Calculated properties

Compound; Space group; Case; Theory; Remark; Result
Ti₂PbCaO₆; P4/mmm, No. 123; -; MACE-MPA-0+D3(BJ) (machine-learned potential); -; heat of formation -2.9 eV/atom
Fe₃InO₆; R3, No. 146; -; PBE+U; doubtful; electron effective mass 3.43 m0
Ti8C5; R-3m; at 4 GPa; rSCAN; -; density of electronic states g(E) within roughly 0.4 eV on either side of the Fermi level 0.465 states/eV per atom
B1 rubidium bromide; -; (001) in-plane biaxial strain of +1%; PBE+D3(BJ); -; electron effective mass 0.38 m0